Computed values

monoclinic Ba1 F1 O6 P1 U1 (No. 14)
functional: DFT-r2SCAN
ΔE(VB1–VB2): 0.00 eV

orthorhombic Cs3 F2 O3 P1 (No. 42)
functional: DFT-r2SCAN
ΔE(VB1–VB2): 0.04 eV

orthorhombic Ag1 Ca1 O4 V1 (No. 62)
functional: DFT-r2SCAN
ΔE(VB1–VB2): 0.00 eV

rhombohedral Na1 S6 Sr3 Ta1 (No. 167)
functional: DFT-r2SCAN
ΔE(VB1–VB2): 0.00 eV